Crystal; Symmetry; Functional; Volume [Å³ per atom]
Cs2RbWF6; Fm-3m; DFT (PBEsol); 20.3
InRh2Zn; #225; PBEsol+D3(BJ)-ATM; 14.4
Ta2HfN; #129; PET-OMat-S (machine-learned potential); 15.2
TcKRb2O4; #82; revPBE0; 21.6
Be2KCsBr6; #8; DFT (PBEsol); 31.4
K2CaSnO4; P2/m; r2SCAN meta-GGA; 14.9
Ta4CN3; #10; HSE12; 10.6
Mo3WN8; P-6m2; optB86b-vdW; 9.5